Simulation summary

DFT (PBEsol) run on Ti3MoSi2 (titanium molybdenum silicide) in #65 finished: density of states within about 0.2 eV of the Fermi level = 0.826 states/eV per atom, shear modulus (Hill average) = 72.37 GPa, Young's modulus (Hill average) = 189.8 GPa, Drude plasma energy (mean over directions) = 3.582 eV, resistivity times mean free path, ρλ (mean over directions) = 11.52 10⁻¹⁶ Ω m², Poisson's ratio (Hill average) = 0.311
hybrid DFT (HSE06) run on MgY2B6 (magnesium yttrium boride) in #191 finished: density of states within about 0.2 eV of the Fermi level = 0.193 states/eV per atom, shear modulus (Hill average) = 157.3 GPa, Young's modulus (Hill average) = 358.3 GPa, elastic constant C11 = 409.4 GPa, elastic constant C12 = 58.09 GPa, elastic constant C13 = 48.83 GPa
SOGGA11 run on ScZr3C (scandium zirconium carbide) in #221 finished: density of states within about 0.2 eV of the Fermi level = 1.083 states/eV per atom
DFT-LDA run on Ti4TaV3Mn2 intermetallic in #38, +1% strain applied along the [100] axis finished: density of states within about 0.2 eV of the Fermi level = 1.454 states/eV per atom
hybrid DFT (HSE06) run on BaCaIrAgN in #74, (001) biaxial strain, ε = -1% finished: density of states within about 0.2 eV of the Fermi level = 0.377 states/eV per atom, energy relative to the unstrained cell = 2.954 meV/atom, mean in-plane stress, positive in tension = -2.156 GPa
MS1 run on 1T-PtSe2 in P-3m1 finished: density of states within about 0.2 eV of the Fermi level = 0.123 states/eV per atom
SG4 run on ZrMo2C (zirconium molybdenum carbide) in #65, at the lattice parameters of ZrTa2C finished: density of states within about 0.2 eV of the Fermi level = 0.950 states/eV per atom, mean Fermi velocity = 3.134 10⁵ m/s
DFT-LDA run on Ir2RhAl3 intermetallic in #65 finished: density of states within about 0.2 eV of the Fermi level = 0.343 states/eV per atom
optB88-vdW run on HfSn2Se6 (hafnium tin selenide) in #12 finished: density of states within about 0.2 eV of the Fermi level = 0.161 states/eV per atom
hybrid DFT (HSE06) run on SiGe8C in #160 finished: density of states within about 0.2 eV of the Fermi level = 0.049 states/eV per atom
vdW-DF-cx run on Ti3TaAl2C2 (titanium tantalum aluminum carbide) in #156 finished: density of states within about 0.2 eV of the Fermi level = 0.371 states/eV per atom
DFT (PBEsol) run on RhPd in P-6m2, on the lattice of PtPd finished: density of states within about 0.2 eV of the Fermi level = 2.058 states/eV per atom, mean Fermi velocity = 2.615 10⁵ m/s, spin polarisation near the Fermi level = -4.54 %, largest spin moment on one atom = 0.438 μB, Drude plasma energy (mean over directions) = 6.125 eV, Drude plasma energy (in the basal plane) = 6.371 eV
hybrid DFT (HSE06) run on Zn2Y intermetallic in #227 finished: density of states within about 0.2 eV of the Fermi level = 0.428 states/eV per atom
MS-PBEl run on ScCuIn intermetallic in #216, at the lattice parameters of ScZnIn finished: density of states within about 0.2 eV of the Fermi level = 1.084 states/eV per atom, mean Fermi velocity = 2.916 10⁵ m/s
DFT (PBEsol) run on Hf2OSe in R3m finished: density of states within about 0.2 eV of the Fermi level = 0.437 states/eV per atom, mean Fermi velocity = 4.688 10⁵ m/s, shear modulus (Hill average) = 63.76 GPa, Young's modulus (Hill average) = 169.3 GPa, elastic constant C11 = 242.0 GPa, elastic constant C12 = 82.86 GPa
OFR2 run on HgSnSe (mercury tin selenide) in #67, under 6 GPa finished: density of states within about 0.2 eV of the Fermi level = 0.140 states/eV per atom
BEEF-vdW run on HfMoSe2Te2 in #187 finished: density of states within about 0.2 eV of the Fermi level = 0.415 states/eV per atom
BEEF-vdW run on Au2In2SnSb (gold indium tin antimonide) in #160 finished: density of states within about 0.2 eV of the Fermi level = 0.353 states/eV per atom
DFT (r2SCAN) run on BaLiSn intermetallic in #194 (remark: doubtful: it relaxed to a cell whose proportions differ from the given one's by over 8%) finished: density of states within about 0.2 eV of the Fermi level = 1.473 states/eV per atom, shear modulus (Hill average) = 7.97 GPa, Young's modulus (Hill average) = 21.53 GPa, elastic constant C11 = 43.57 GPa, elastic constant C12 = 18.09 GPa, elastic constant C13 = 22.62 GPa
optPBE-vdW run on HfCo2Cu intermetallic in #123, at the lattice parameters of HfRh2Cu finished: density of states within about 0.2 eV of the Fermi level = 0.909 states/eV per atom, mean Fermi velocity = 1.770 10⁵ m/s, spin polarisation near the Fermi level = -86.03 %, largest spin moment on one atom = 0.569 μB
v2-sregTM run on CrIr3 intermetallic in #221, (110) biaxial strain, ε = +0.75% finished: density of states within about 0.2 eV of the Fermi level = 0.712 states/eV per atom, mean Fermi velocity = 5.561 10⁵ m/s, spin polarisation near the Fermi level = 42.97 %, largest spin moment on one atom = 2.007 μB
OFR2 run on ZrZnSn2 intermetallic in #123 finished: density of states within about 0.2 eV of the Fermi level = 0.531 states/eV per atom, mean Fermi velocity = 6.793 10⁵ m/s
HISS run on RuPtZnAl intermetallic in #216 finished: density of states within about 0.2 eV of the Fermi level = 0.194 states/eV per atom, mean Fermi velocity = 11.75 10⁵ m/s, shear modulus (Hill average) = 125.0 GPa, Young's modulus (Hill average) = 316.1 GPa, elastic constant C11 = 374.8 GPa, elastic constant C12 = 147.6 GPa
DFT (r2SCAN) run on CaCuF6 (calcium copper fluoride) in #148, (0001) biaxial strain, ε = -0.8% (remark: doubtful: the average over energy may be far from the value at the Fermi level itself, and can even change the other way) finished: density of states within about 0.2 eV of the Fermi level = 0.639 states/eV per atom
LDA+SOC run on PtPdAgIn intermetallic in #47 finished: density of states within about 0.2 eV of the Fermi level = 0.228 states/eV per atom, mean Fermi velocity = 5.627 10⁵ m/s
PBEsol+D3 run on AuInSn intermetallic in #216 finished: density of states within about 0.2 eV of the Fermi level = 0.355 states/eV per atom, mean Fermi velocity = 10.90 10⁵ m/s
hybrid DFT (HSE06) run on MoIr5 in Cmmm finished: density of states within about 0.2 eV of the Fermi level = 0.490 states/eV per atom, shear modulus (Hill average) = 241.0 GPa, Young's modulus (Hill average) = 596.9 GPa, Poisson's ratio (Hill average) = 0.238, longitudinal speed of sound in a polycrystal = 5.826 km/s, transverse speed of sound in a polycrystal = 3.414 km/s
DFT (PBEsol) run on LaYGaGe (lanthanum yttrium gallium germanide) in #38 finished: density of states within about 0.2 eV of the Fermi level = 0.804 states/eV per atom, mean Fermi velocity = 2.651 10⁵ m/s, shear modulus (Hill average) = 43.30 GPa, Young's modulus (Hill average) = 107.5 GPa, Drude plasma energy (mean over directions) = 3.015 eV, resistivity times mean free path, ρλ (mean over directions) = 17.64 10⁻¹⁶ Ω m²
DFT (r2SCAN) run on YNiHgGe2 (yttrium nickel mercury germanide) in #119, (001) biaxial strain, ε = +0.75% finished: density of states within about 0.2 eV of the Fermi level = 0.250 states/eV per atom, energy relative to the unstrained cell = 0.973 meV/atom, mean in-plane stress, positive in tension = 0.973 GPa
HISS run on ScNiCuZn in F-43m finished: density of states within about 0.2 eV of the Fermi level = 0.416 states/eV per atom, mean Fermi velocity = 7.486 10⁵ m/s
DFT (r2SCAN) run on PtFe2Ni intermetallic in #166 finished: density of states within about 0.2 eV of the Fermi level = 0.947 states/eV per atom, mean Fermi velocity = 3.422 10⁵ m/s, spin polarisation near the Fermi level = -68.58 %, largest spin moment on one atom = 3.101 μB
DFT-LDA run on AgGeSeS2 in #12 finished: density of states within about 0.2 eV of the Fermi level = 0.580 states/eV per atom